Simulation summary

| crystal | system | functional | remark | result |
|---|---|---|---|---|
| HfO2, o-phase, Pbca, antipolar | epitaxially strained to the (111) plane of the polar phase at +2% biaxial strain, in its own lowest-energy orientation | HSE06 on r²SCAN+rVV10 geometries | not checked against measurements | highest filled level relative to the polar Pca21 film's (aligned at the anions) -0.07 eV; lowest empty level relative to the polar Pca21 film's (aligned at the anions) -0.26 eV |
| amorphous In-Ga-Zn oxide (In:Ga:Zn = 5:1:6) | Ga atom (with a share of the trapped electrons; neighbours O at 1.85, 1.87 and 1.93 Å; nearest metal In at 2.70 Å; 1.64 Å from the defect) at an O vacancy (charge 0; the missing O was bonded to 2 In, 1 Ga and 1 Zn; nearest metals Ga at 1.6 Å, In at 1.8 Å, Zn at 2.3 Å, In at 2.7 Å and In at 3.5 Å) | HSE06 ΔSCF on r²SCAN geometries | not checked against measurements; a learned potential made the glass | core-level Ga 2p binding-energy shift (relative to its element's mean in the defect-free film) -0.52 eV |
| low-density amorphous structure of InGaZnO4 at 5.24 grams per cubic centimetre | In atom (bonded to 5 O at 2.10 to 2.14 Å), pristine, quenched model 7 | HSE06 on r²SCAN geometries | such values missed their lab check, which had only other elements; a learned potential made the glass | quadrupole coupling C_Q of ¹¹⁵In 190 MHz |
| non-crystalline In–Ga–Zn oxide with [In]:[Ga]:[Zn] = 4:2:3 | O atom (bonded to 1 Ga and 1 Zn; to 1 In, 1 Ga and 1 Zn without the defect; 2.16 Å from the defect) at an O vacancy (charge +2; the missing O was bonded to 1 In, 2 Ga and 1 Zn; nearest metals In at 2.2 Å, Ga at 2.2 Å, Ga at 2.4 Å, Zn at 3.1 Å and Ga at 3.2 Å) | r2SCAN meta-GGA | such values missed their lab check; a learned potential made the glass; the structure isn't a minimum in HSE06; the sign means little, as η is near 1 | quadrupole coupling C_Q of ¹⁷O 4.51 MHz; field-gradient asymmetry η 0.96 |
| •O=Al2 center near the interface of a-Al2O3 with single-layer MoS2 | 0.9 angstroms inside the Al2O3 (amorphous) from interface 2 | HISS | one site in one model; shallow levels aren't counted; a metastable neutral radical may be missing | stable charge across the gap of monolayer MoS2 -1 e |
| α-quartz GeO2 | B(Ge) center, charge 0, spin 1/2, about C1 symmetry, nucleus: Ge with 4 O at 1.73 to 1.78 Å, 1.78 Å from the atom with the most spin | DD-PBE0 on HSE06 geometries | the isotropic part lacks core polarization | isotropic ⁷³Ge hyperfine coupling a 24.4 MHz; axial ⁷³Ge hyperfine coupling b (A∥ = a + 2b) 0.54 MHz |
| the reaction MoO2(NH3)* → MoO(NH3)* + O* on Mo/N-terminated β-Mo2N(001) | - | rev-vdW-DF2 | this method puts whole depositions too far uphill | reaction energy (each species adsorbed separately) 1.20 eV |
| the reaction CH2CC* → CHCC* + H* on Ru(10-11) | - | RPBE//rev-vdW-DF2 | - | activation barrier from the adsorbed reactant 0.61 eV |
| surface step N2H4* + F* → NH2NH* + HF* on the (111) face of rhodium | - | RPBE//rev-vdW-DF2 | not checked against measurements | reaction energy (each species adsorbed separately) -0.42 eV |
| otherwise Cl-saturated Si(001)(2×1) | reaction H* + H* → H2(g) (recombinative desorption) at the two atoms of one dimer (Si-H and Ge-H), periodic surface cell, 2.36 nm² | ωB97M-V//r²SCAN+rVV10 with a CCSD(T) cluster correction | not checked against measurements; other bonds change too; the surface rearranged as it relaxed | reaction energy (to the separated products) 1.95 eV; reaction energy (to the adsorbed products, before desorption) 1.85 eV; desorption energy of the gaseous product 0.10 eV |
| non-crystalline In–Ga–Zn oxide with [In]:[Ga]:[Zn] = 2:1:1 | Zn atom (bonded to 4 O at 1.98 to 2.08 Å), pristine, quenched model 5 | LAK on r²SCAN geometries | such values missed their lab check; a learned potential made the glass | quadrupole coupling C_Q of ⁶⁷Zn 12.9 MHz |
| 4H-SiC | Be(Si) center, Si_h site, net magnetic moment 2 μB when the charge is 0 and 1 μB when it is -1 | HSE06 hybrid DFT | the spin is unsure; such values missed their lab check | effective phonon energy (charge 0, along the 0/-1 configuration coordinate) 47 meV; relaxation energy (charge -1, from the geometry of charge 0) 0.47 eV; Huang Rhys factor (charge -1, from the geometry of charge 0) 5.9; effective phonon energy (charge -1, along the 0/-1 configuration coordinate) 74 meV |